PET-OMat-S+D3(BJ) (machine-learned potential) run on HgGaTeI [P3m1], sheet, 2 layers finished: cleavage energy Ecl = 0.3 J/m2
HSE06+D3 run on InSiTe₃ [P3̄1m, #162], freestanding sheet, 2 layers thick finished: cleavage energy Ecl = 0.2 J/m2
rVV10 run on tungsten rhenium selenide (WReSe₄) [Pmmn, #59], freestanding sheet, 2 layers thick finished: cleavage energy Ecl = 0.5 J/m2
rVV10 run on SbSeCl [C2/m], sheet, 1 layer finished: cleavage energy Ecl = 0.3 J/m2
LDA run on SnGeSTe [Pm, #6], freestanding sheet, 2 layers thick finished: cleavage energy Ecl = 0.6 J/m2
r²SCAN+D3(BJ) run on OsOF₃ [Cmcm, #63], freestanding sheet, 2 layers thick finished: cleavage energy Ecl = 0.5 J/m2
r²SCAN+rVV10 run on PbO [Pnma], sheet, 1 layer finished: cleavage energy Ecl = 0.3 J/m2
PET-OMat-S+D3(BJ) (machine-learned potential) run on TiSn₄S₉Se [Cm, #8], freestanding sheet, 1 ML finished: cleavage energy Ecl = 0.3 J/m2
r²SCAN+D3(BJ) run on scandium iodide (ScI₃) [R3̄, #148], freestanding sheet, 4 layers thick finished: cleavage energy Ecl = 0.2 J/m2
r²SCAN+D3(BJ) run on indium telluride (InTe) [R3̄m, #166], freestanding sheet, 3 layers thick finished: cleavage energy Ecl = 0.2 J/m2
r²SCAN+rVV10 run on WSeTe [C2/m], sheet, 4 layers finished: cleavage energy Ecl = 0.3 J/m2
PET-OMat-S+D3(BJ) (machine-learned potential) run on Sb2SSe2 [R3m], sheet, 3 layers finished: cleavage energy Ecl = 0.4 J/m2